First-principles data

compound; space group; functional; remark; result
NaAg4Bi2; R-3m, rhombohedral; SevenNet-0 (machine-learned potential); -; "elastic stiffness coefficient c11 80.24 GPa; elastic stiffness coefficient c12 53.14 GPa; elastic stiffness coefficient c13 36.89 GPa; elastic stiffness coefficient c33 44.35 GPa; elastic stiffness coefficient c44 8.80 GPa"
ordered ScIn0.5Ga0.5Se3; R3, rhombohedral; r2SCANh; -; calculated minimum direct energy gap 1.367 eV
Al2B2N3As; Pmm2, orthorhombic; AM05; -; calculated bandgap energy 0.8 eV
Ca2V12As4P3; P-6, hexagonal; DFT (PBE); -; max. atomic spin moment m_s 0.000 μ_B
Sc3In3AlN7; Cm, monoclinic; PET-MAD-S 1.6 (machine-learned potential); -; average volume per atom 11 Å3/atom
Y3Ga2Al3N8; Pm, monoclinic; AM05; doubtful: it includes the strain energy of another functional's geometry; formation enthalpy -1.0 eV/atom
PbZnF4; Cmmm, orthorhombic; DFT-LDA; -; "density ρ 6.479 g/cm³; mean NN distance 2.066 angstrom; a 7.280 angstrom; b lattice parameter 7.312 angstrom; c lattice constant 3.357 angstrom; ⟨d⟩ from the Pb site to its 6 NNs 2.397 angstrom"
ordered TiW0.5Mo0.5C2; C2/m, monoclinic; PET-MAD-S 1.6 (machine-learned potential); -; formation enthalpy -0.5 eV/atom